Computed values

Compound	Space group	System	Functional	Remark	Result
rhombohedral La2PbSnO6 (lanthanum lead tin oxide)	No. 146	-	rVV10	-	calculated widest gap near the Fermi level 2.656 eV; calculated gap between filled and empty levels 2.656 eV
rhombohedral ordered In0.25Ga0.75As0.25Sb0.75	No. 160	-	DFT-r2SCAN	-	volume 29 Å³ per atom
marcasite-type RuN2	-	molybdenum substitutional on ruthenium, on 1 of 8 sublattice sites	DFT-HSE06	doubtful: it includes the strain energy of another functional's geometry	substitution energy -0.4 eV
monoclinic Au8Ag3 intermetallic	No. 12	(100) surface plane, 4.4 Å slab	DFT-PBEsol	-	calculated band gap 0.0 eV
monoclinic CaAs2 (calcium arsenide)	No. 11	(010) surface plane, 3.8 Å slab	WC	doubtful: it includes the strain energy of another functional's geometry	surface energy 0.7 J/m²
CaMg5Ag2	Immm	(100) surface, 9.0 Å film	DFT-HSE06	-	density of states within about 0.2 eV of the Fermi level 0.532 states/eV per atom
orthorhombic Ti3AsN	No. 63	-	DFT-r2SCAN	-	density of states within about 0.4 eV of the Fermi level 0.504 states/eV per atom
monoclinic La8Bi2AsP3Te2	No. 12	-	PET-OMAD-S (machine-learned potential)	-	bulk modulus 61 GPa
tetragonal RuPt4Cu2Al intermetallic	No. 123	-	DFT-HSE06	-	density of states within about 0.4 eV of the Fermi level 0.526 states/eV per atom
orthorhombic ZrSbSe	No. 71	(100) surface plane, 3.8 Å slab	DFT (LDA)	-	density of states within about 0.2 eV of the Fermi level 0.210 states/eV per atom
chalcopyrite ZnGeP2	No. 122	niobium substitutional on zinc, on 1 of 8 sublattice sites	DFT-PBEsol	doubtful	substitution energy 1.6 eV
monoclinic LuS2 (lutetium sulfide)	No. 14	-	DFT-PBEsol	-	mean distance from Lu to its 9 nearest neighbours 2.803 Å
cubic Mo3Al2C (molybdenum aluminum carbide)	No. 213	niobium substitutional on molybdenum, on 1 of 12 sublattice sites	DFT-r2SCAN	-	lattice constant a 6.874 Å; change in volume per atom 0.948 %
hexagonal ZrNi6Si4 (zirconium nickel silicide)	No. 187	-	r2SCAN+SOC	-	density of states within about 0.4 eV of the Fermi level 0.480 states/eV per atom
tetragonal Ni4Cu4Zn intermetallic	No. 139	-	PET-OMat-S (machine-learned potential)	-	lowest optical phonon at the zone centre (negative if imaginary) 148.1 cm⁻¹
tetragonal ordered Cs0.5Rb0.5CdSb	No. 99	-	DFT-r2SCAN	-	lattice constant a 4.944 Å; lattice constant c 8.854 Å; density 5.269 g/cm³; mean distance to the nearest neighbour 3.239 Å; mean distance from Sb to its 4 nearest neighbours 2.988 Å
Cu4Al2InBS8	C2	-	B3PW91	-	calculated band gap 3.0 eV
orthorhombic YRh2Ga2 intermetallic	No. 67	tin substitutional on gallium (4-fold site), on 1 of 12 sublattice sites	AM05	doubtful: it includes the strain energy of another functional's geometry	substitution energy 0.4 eV
monoclinic GeBiSbTe4	No. 6	isolated sheet, thickness of 2 layers	r2SCAN+rVV10	-	mean distance to the nearest neighbour 2.951 Å; height between the outermost atoms 25.50 Å; mean spacing of the layers 14.28 Å
BaZnBiSb	C2/m	neutral C interstitial, 32-atom cell, from the pure elements	DFT-HSE06	doubtful: it includes the strain energy of another functional's geometry	defect formation energy 4.7 eV
Ba3GaO5	I4/mcm	-	DFT-r2SCAN	-	density of states within about 0.4 eV of the Fermi level 1.035 states/eV per atom
monoclinic ZrCu5Al7 intermetallic	No. 5	neutral copper-site vacancy (next to 7 Al and 3 Cu), 26-atom supercell, referenced to the pure elements	DFT-r2SCAN	-	defect formation energy 1.1 eV
tetragonal BeNa2SiSe4	No. 82	-	DFT-r2SCAN	-	mean electron mass 0.27 electron masses
L21 HfNi2Ga	-	(110) surface plane, 8.5 Å slab	rMGGAC	-	density of states within about 0.2 eV of the Fermi level 0.579 states/eV per atom